First-principles data

| Crystal | System | Functional | Remark | Nuclear quadrupole coupling constant C_Q of ¹⁷O [MHz] |
|---|---|---|---|---|
| In₂O₃ in the amorphous phase | O atom (bonded to 4 In; 3.28 Å from the defect) at an O vacancy holding one H (charge +1; as H on metal; the missing O was bonded to 3 In; nearest metals In at 2.1 Å, In at 2.2 Å, In at 2.3 Å, In at 3.1 Å and In at 3.2 Å) | HSE06 on r²SCAN geometries | such values missed their lab check; a learned potential made the glass | -2.81 |
| a-Ga-Zn-O (cation ratio Ga:Zn = 1:1) | O atom (bonded to 2 Ga and 1 Zn; 3.13 Å from the defect) at interstitial H (charge -1; as H on metal; nearest metals Zn at 1.6 Å, Zn at 1.8 Å, Ga at 2.9 Å, Zn at 3.2 Å and Zn at 3.3 Å) | HSE06 on r²SCAN geometries | such values missed their lab check; a learned potential made the glass; usually not the lowest form at this charge | 6.38 |
| a-In-Ga-O (cation ratio In:Ga = 2:1) | O atom (bonded to 4 In; 2.73 Å from the defect) at an O vacancy holding one H (charge +1; as H on metal; the missing O was bonded to 4 In; nearest metals In at 2.1 Å, In at 2.1 Å, In at 2.4 Å, In at 2.5 Å and Ga at 3.4 Å) | HSE06 on r²SCAN geometries | such values missed their lab check; a learned potential made the glass | 3.77 |
| amorphous In-Zn oxide (In:Zn = 2:1) | O atom (bonded to 4 In; 2.98 Å from the defect) at interstitial H (charge +1; as a hydroxyl; nearest metals In at 2.6 Å, In at 2.7 Å, In at 2.8 Å, In at 2.9 Å and In at 3.0 Å) | HSE06 on r²SCAN geometries | such values missed their lab check; a learned potential made the glass | -1.30 |